DFT results

W3BC (No. 63) by r²SCAN → plasma frequency ωp 4.93 eV, vF,rms 5.37 ×10⁵ m/s, ρ0λ product 11.4 ×10⁻¹⁶ Ω m², ωp,min 4.09 eV, plasma frequency along the direction where it is highest 6.18 eV, ρλ product along the best axis 7.17 ×10⁻¹⁶ Ω m²
PmPrTl2S4 (No. 10) by HSE06 (remark: 4f levels left out) → calculated Eg (direct) 2.24 eV, calculated Eg^SOC 2.10 eV, calculated spin-orbit-corrected direct band-gap energy 2.23 eV